Simulation summary

Compound & Space group & System & Method & Remark & Result & lab value \\
\hline
Hg$_{5}$MgS$_{3}$Se$_{3}$ & P3m1 & - & hybrid DFT (HSE06) & doubtful: it includes the strain energy of another functional's geometry & formation energy per atom -0.45 eV per atom & - \\
ordered BCl$_{0.5}$Br$_{2.5}$ & Pm & at a pressure of 1 GPa & HSE06+D3 & - & volume 28.9 Å³ per atom & - \\
Ba$_{2}$Ru$_{2}$AsPF$_{2}$ & Imma & [100], [001] shear strain component = +1.5% & vdW-DF3-opt2 & - & calculated band gap 0.00 eV & - \\
layered hexagonal MgMoN$_{2}$ & - & - & DFT (r2SCAN) & - & strong-absorption edge at α = 10 × 10⁴ cm⁻¹ 2.238 eV; reflectivity at 589 nm 37.38 %; refractive index n (λ = 589 nm) 4.127; imaginary part of the refractive index at 589 nm 0.275; refractive index n (λ = 193 nm) 2.427; imaginary part of the refractive index at 193 nm 2.081 & - \\
XeF2 & I4/mmm & +0.75% uniaxial strain along [001] & r2SCAN+rVV10 & - & effective mass of electrons 1.61 m₀ & - \\
SrCaIrGaO6 & Cm & - & DFT (r2SCAN) & - & shortest Sr–neighbor distance in the first coordination shell 2.433 Å; longest Sr bond length in the first coordination shell 2.569 Å & - \\
Bi$_{2}$Te$_{3}$ & C2 & - & evGW0@r2SCAN & - & calculated direct gap E$_{g}$,dir 0.883 eV & Bi2Te3 (R-3m): smallest direct gap 0.18 eV \\
LaNi2B2C & I4/mmm & on the lattice of UNi2B2C & optB86b-vdW & - & density of states within about 0.4 eV of the Fermi energy 0.437 states/eV per atom & - \\